CsKLi2Cd2O4 [#8] by BLYP → mean electron mass 0.36 electron masses
Pd15AuIn4 [#123], neutral Au(In) defect (site 2 of 2), 40-atom cell by SG4 → density of states within about 0.4 eV of the Fermi level 0.913 states/eV per atom
ZrVO4 [P2/c] by HSE06 → calculated gap between filled and empty levels 2.366 eV, largest spin moment on one atom 0.835 μB
NiGa4Al [I4/mcm], In substituting for Ga, 1 in 16 by r²SCAN+SOC → substitution energy 0.40 eV
dolomite-type BaB2SnO6, Nb(Sn) defect, 1 in 4 by r²SCAN → calculated widest gap near the Fermi level 3.530 eV, calculated gap between filled and empty levels 0.762 eV
Zr4NS, (110)-oriented film, about 8 Å thick ({100} on the underlying tetragonal axes), with Se for the outermost S by GGA-PBEsol → calculated band gap 0.00 eV
Sr4NiS6 [#167] by PET-OMat-S (machine-learned potential) → elastic constant C44 21.33 GPa, highest zone-centre vibration of the computed cell 278.7 cm⁻¹, Poisson's ratio (Hill average) 0.276, longitudinal speed of sound in a polycrystal 4.447 km/s, transverse speed of sound in a polycrystal 2.472 km/s, elastic Debye temperature 284.4 K
Ta4CoP [P4/mcc], neutral H interstitial, 24-atom cell by HSEsol → density of states within about 0.4 eV of the Fermi level 0.427 states/eV per atom
TaPdZn2 [P4/mmm] by r²SCAN → density of states within about 0.2 eV of the Fermi level 0.395 states/eV per atom, mean Fermi velocity 5.916 10⁵ m/s
double perovskite MgLa2GeO6, Hf(La) defect, 1 in 8 by GGA-PBEsol → substitution energy 3.70 eV
Nb13Rh3 [Amm2], neutral Nb vacancy (site 7 of 7), 32-atom cell, Nb-rich by r²SCAN → defect formation energy 2.83 eV
BaSrZn2 [#160], neutral V(Ba) defect, 28-atom cell by r²SCAN → mean outward shift of the defect site's first shell of neighbours 0.002 Å, largest shift of a host atom 0.090 Å
Ga4AlAsSb4 [#8], neutral V(Ga) defect (site 2 of 4), 30-atom cell, from the pure elements by LAK (remark: doubtful: it includes the strain energy of another functional's geometry) → defect formation energy 2.68 eV
CrCuAl [P4/nmm], neutral Al-on-Cu antisite, 24-atom cell by AM05 → density of states within about 0.4 eV of the Fermi level 0.514 states/eV per atom
MnPdAu4Ni6 [#25] by r²SCAN (remark: doubtful: it includes the strain energy of another functional's geometry) → energy of mixing from MnPd5Ni6 and MnAu5Ni6 in the Pmm2 structure -11.32 meV/atom
Ir2Si(010) surface [#62], 4.0 Å film by HSE06 → density of states within about 0.2 eV of the Fermi level 0.606 states/eV per atom